DFT results

PET-OMat-S (machine-learned potential) gives α-LiAlO2 (R-3m) a lowest Γ-point phonon frequency excluding acoustic modes (imaginary reported as negative) of 227.3 cm-1.
DFT-PBEsol predicts that lutetium nickel borocarbide (I4/mmm, tetragonal) (under uniaxial strain of -0.75% in the [110] direction) has a lattice parameter a of 3.419 Å, a lattice constant c of 10.50 Å, a theoretical density of 8.818 g/cc, a mean distance to the closest neighbouring atom of 1.831 Å, a minimum first-shell distance around Lu of 2.408 Å and a longest Lu bond length in the first coordination shell of 2.428 Å. Measurements on unstrained LuNi2B2C (I4/mmm) find a = 3.463 Å (298 K).
PET-OMat-S (machine-learned potential) gives Zn4CBr4 (I4/mmm, tetragonal) (remark: without LO-TO splitting) a highest optical phonon frequency at Γ of 504 cm-1.
PBE0@PBE gives CdSeO4 (Cmcm) a calculated smallest direct gap of 4.526 eV.
rVV10 predicts that W7Nb (P-4m2, tetragonal) has a V/N of 17.0 Å^3/atom.
DFT-PBE predicts that NiCo2Al6 (P4/mmm, tetragonal) (4 GPa) has a V/N of 14.6 Å^3/atom.
PBE0@PBE gives InAlS3 (R3c, rhombohedral) a calculated bandgap of 3.01 eV.
MACE-MPA-0 (machine-learned potential) predicts that CsH2SbO4 (P2_1, monoclinic) (biaxial ε∥ = -0.75%, (001) plane) has a V/N of 18.5 Å^3/atom.
DFT-r2SCAN predicts that Nb6CN2 (P-3m1, trigonal) (biaxial ε∥ = -1%, (0001) plane) has an energy difference ΔE with respect to the unstrained lattice of 3.826 meV atom⁻¹ and a mean in-plane normal stress in the tension-positive convention of -4.130 GPa.
DFT-r2SCAN predicts that Hf2N2O (C2/c, monoclinic) (biaxial ε∥ = -3%, (001) plane) has a lattice parameter a of 9.226 Å, a lattice parameter b of 5.222 Å, a lattice constant c of 5.793 Å, a theoretical density of 11.13 g/cc, a mean distance to the closest neighbouring atom of 2.046 Å and a minimum first-shell distance around O of 2.086 Å.
revPBE predicts that orthorhombic cesium calcium iodide (remark: doubtful: it includes the strain energy of another functional's geometry) has an enthalpy of formation of -1.83 eV per atom.
DFT-PBE gives Ga3B3N5As (Cm, monoclinic) (+2.4% uniaxial deformation along [100], cell otherwise fixed) an energy difference ΔE with respect to the unstrained lattice of 3.496 meV atom⁻¹ and a σ (uniaxial, tension positive) of 3.893 GPa.
MACE-MPA-0+D3(BJ) (machine-learned potential) gives an atomically thin sheet of cadmium(II) chloride a lowest Γ-point phonon frequency excluding acoustic modes (imaginary reported as negative) of 109.1 cm-1.
optB88-vdW predicts that gamma-indium monoselenide has a V/N of 30.8 Å^3/atom.
WC predicts that an atomically thin sheet of zirconium(IV) sulfide (strained +3% along both in-plane axes) has an ionisation energy of 6.86 eV.
DFT (LDA) predicts that Fe2SiO4 (Fmm2) (+4.5% shear strain between [010] and [100]) (remark: doubtful) has an average DOS within approximately ±0.4 eV of the Fermi level of 0.590 states/eV per atom.